crystal; symmetry; system; method; remark; result
NbV2Pd3; P4/mmm; -; SCAN; -; average DOS within approximately ±0.2 eV of the Fermi level 0.802 states/eV per atom
NbMoSeTe3; P3m1; +1.5% biaxial strain in the (0001) plane; r2SCAN+rVV10; doubtful: two programs disagree under rVV10; average DOS within approximately ±0.2 eV of the Fermi level 0.269 states/eV per atom
tetragonal ZrAu; P4/nmm; -; HSE06; -; "average DOS within approximately ±0.2 eV of the Fermi level 0.399 states/eV per atom; mean magnitude of the group velocity on the Fermi surface 6.191 10⁵ m/s"
orthorhombic MgAg3; Pmmm; -; LDA; -; "average DOS within approximately ±0.2 eV of the Fermi level 0.295 states/eV per atom; mean magnitude of the group velocity on the Fermi surface 10.93 10⁵ m/s"
orthorhombic YZn2AlSi; Imm2; -; LDA; -; average DOS within approximately ±0.2 eV of the Fermi level 0.316 states/eV per atom
TiMoGe; Pmm2; -; WC; -; average DOS within approximately ±0.2 eV of the Fermi level 0.555 states/eV per atom
Mo2Si; I4/mcm; +3.6% shear strain between [100] and [001]; PBEsol; -; "average DOS within approximately ±0.2 eV of the Fermi level 0.786 states/eV per atom; energy difference ΔE with respect to the unstrained lattice 8.479 meV/atom; shear stress 5.312 GPa"
AgNi2AlO4; I-42m; on the lattice of AgZn2AlO4; rVV10; -; "average DOS within approximately ±0.2 eV of the Fermi level 0.340 states/eV per atom; spin polarization near the Fermi level -99.13 %; largest atomic spin magnetic moment 1.518 Bohr magnetons"
rhombohedral Ca2Rh3Ni; R-3m; uniaxially strained by -1% along [1-100]; r²SCAN; -; "average DOS within approximately ±0.2 eV of the Fermi level 0.818 states/eV per atom; energy difference ΔE with respect to the unstrained lattice 0.813 meV/atom; uniaxial normal stress (compression negative) -1.516 GPa"
hexagonal ScHfN2; P63/mmc; -; LDA; -; average DOS within approximately ±0.2 eV of the Fermi level 0.289 states/eV per atom
tetragonal LaPd2Au4; I4/mmm; -; WC; -; average DOS within approximately ±0.2 eV of the Fermi level 0.402 states/eV per atom
hexagonal VIrCo; P63/mmc; -; r²SCAN; -; average DOS within approximately ±0.2 eV of the Fermi level 0.658 states/eV per atom
hexagonal Cu3Ni; P63/mmc; in the unit cell of Cu3Al; LDA; -; average DOS within approximately ±0.2 eV of the Fermi level 0.507 states/eV per atom
trigonal ordered PbSi0.25Ge0.75; P3m1; -; LDA; -; average DOS within approximately ±0.2 eV of the Fermi level 0.199 states/eV per atom
tetragonal HfRuCuSi2; I-4m2; (001) plane strained biaxially by +0.75%; SCAN; -; average DOS within approximately ±0.2 eV of the Fermi level 0.619 states/eV per atom
orthorhombic TiAg; Pmma; biaxially strained by +2.4% in the (010) plane, cell otherwise fixed; LDA; -; "average DOS within approximately ±0.2 eV of the Fermi level 1.495 states/eV per atom; mean magnitude of the group velocity on the Fermi surface 2.423 10⁵ m/s; spin polarization near the Fermi level -10.55 %; largest atomic spin magnetic moment 0.379 Bohr magnetons"
NbRuPtAl; I-4m2; -; r2SCAN-L; -; "average DOS within approximately ±0.2 eV of the Fermi level 0.358 states/eV per atom; mean magnitude of the group velocity on the Fermi surface 3.001 10⁵ m/s"
tetragonal MoCuNi2; I4/mmm; in the unit cell of MoPtNi2; HSE06; -; "average DOS within approximately ±0.2 eV of the Fermi level 0.448 states/eV per atom; spin polarization near the Fermi level 21.53 %; largest atomic spin magnetic moment 0.529 Bohr magnetons"
3R-niobium disulfide; -; (0001) plane strained biaxially by -0.5%; GFN1-xTB (tight binding); doubtful: it relaxed to a cell whose proportions differ from the given one's by over 8%; "average DOS within approximately ±0.2 eV of the Fermi level 1.385 states/eV per atom; mean magnitude of the group velocity on the Fermi surface 1.175 10⁵ m/s; energy difference ΔE with respect to the unstrained lattice 0.104 meV/atom; ⟨σ∥⟩ (tension positive) -0.703 GPa"
trigonal InSnSb; P3m1; uniaxial ε_[0001] = +1.5%, ε⊥ = 0; r²SCAN; -; "average DOS within approximately ±0.2 eV of the Fermi level 0.369 states/eV per atom; mean magnitude of the group velocity on the Fermi surface 8.879 10⁵ m/s"
hexagonal SrPtZn; P63/mmc; in the unit cell of BaPtZn; SCAN; doubtful; average DOS within approximately ±0.2 eV of the Fermi level 0.405 states/eV per atom
trigonal BaLaAu2Sn2; P-3m1; -; PBEsol; -; "average DOS within approximately ±0.2 eV of the Fermi level 0.436 states/eV per atom; shear modulus (VRH average) 29.37 GPa; Young's modulus (Voigt–Reuss–Hill average) 75.05 GPa; single-crystal elastic constant C11 127.3 GPa; single-crystal elastic constant C12 39.11 GPa; single-crystal elastic constant C13 37.87 GPa"
rhombohedral TaInO2; R-3m; -; HISS; -; "average DOS within approximately ±0.2 eV of the Fermi level 0.341 states/eV per atom; mean magnitude of the group velocity on the Fermi surface 7.016 10⁵ m/s"
tetragonal V2Sn; I4/mmm; pressurized to 9 GPa; LDA; -; "average DOS within approximately ±0.2 eV of the Fermi level 0.685 states/eV per atom; mean magnitude of the group velocity on the Fermi surface 3.194 10⁵ m/s"